First-principles data

Calculations on As7 Ga1 In6 in R3, no. 146 (fixed In<sub>6</sub>GaP<sub>7</sub> cell) with MACE-MPA-0 (machine-learned potential) yield a bulk modulus of 84 GPa.

Calculations on WCo3Si5 in I-4m2 with PBEsol yield a bulk modulus of 206 GPa.

Calculations on Al1 Li1 Se4 Sn1 in I-4, no. 82 with PET-MAD-S 1.6 (machine-learned potential) yield a bulk modulus of 26 GPa.

With HISS, we obtain for YSc2ZnN in P4/mmm a bulk modulus of 108 GPa.

Calculations on Cu5 Rh1 in Cmmm, no. 65 with r2SCAN yield a bulk modulus of 179 GPa.

Calculations on MgTi3Ru4 in R-3m with SevenNet-0 (machine-learned potential) yield a bulk modulus of 172 GPa.

Calculations on Cr1 Nb3 in P4/mmm, no. 123 with PBEsol yield a bulk modulus of 197 GPa.

Calculations on Ge1 Se2 Ta1 in P6<sub>3</sub>/mmc, no. 194 with PBEsol yield a bulk modulus of 73 GPa.

With PET-OMat-S (machine-learned potential), we obtain for Ge1 Pt4 Si1 in Pmn2<sub>1</sub>, no. 31 a bulk modulus of 165 GPa.

With MACE-MPA-0 (machine-learned potential), we obtain for AuGaSnSe4 in I-4 a bulk modulus of 29 GPa.

With rVV10, we obtain for Hf2SSe3 in Fmm2 a bulk modulus of 83 GPa.

Calculations on O3 Sr2 V1 in C2/m, no. 12 with PBEsol yield a bulk modulus of 122 GPa.